| Formula | Space group | Case | Theory | Remark | Result |
|---|---|---|---|---|---|
| MgTl2SiTe4 | I-42m | - | r2SCAN+SOC | - | harmonic mean of the directional hole effective masses 0.529 m0 |
| Lu2Sc2Cu4O4Se3S | I4mm | - | r2SCAN meta-GGA | doubtful | harmonic mean of the directional hole effective masses 0.663 m0 |
| MgCd2ZnS4 | R3m | - | WC | - | harmonic mean of the directional hole effective masses 0.431 m0 |
| Hf3Pt2Se10 | C2/m | sheet, 1 layer | GAM | - | harmonic mean of the directional hole effective masses 0.390 m0 |
| Pb2Sn2S3Se | R-3m | - | LAK | doubtful | harmonic mean of the directional hole effective masses 0.117 m0 |
| Sc4S5Se | C2/m | - | r2SCAN meta-GGA | doubtful | harmonic mean of the directional hole effective masses 0.679 m0 |
| AgC4N3 | Ima2 | two-dimensional (2D) nanosheet, 2 monolayers | rVV10 | - | harmonic mean of the directional hole effective masses 4.151 m0 |
| Li4BaBi2 | R-3m | - | DFT (PBEsol) | - | harmonic mean of the directional hole effective masses 0.199 m0; G_Hill 21.65 GPa; Young's modulus (Voigt–Reuss–Hill average) 51.60 GPa; elastic modulus C11 65.83 GPa; elastic modulus C12 11.56 GPa |
| Cu2SiSeTe2 | Cmc21 | - | PBEsol+D3 | doubtful: the gap is so narrow that the bands may be inverted | harmonic mean of the directional hole effective masses 0.451 m0 |
| CaPtO3 | P6322 | - | r2SCAN meta-GGA | doubtful | harmonic mean of the directional hole effective masses 2.368 m0 |
| BaScAgSe3 | P21/m | - | r2SCAN meta-GGA | - | harmonic mean of the directional hole effective masses 0.526 m0 |
| In4AsP3S8Se8 | C2 | - | r2SCAN meta-GGA | - | harmonic mean of the directional hole effective masses 0.775 m0; mixing energy relative to InPS2Se2 and InAsS2Se2 in the C2 structure 0.433 meV atom⁻¹ |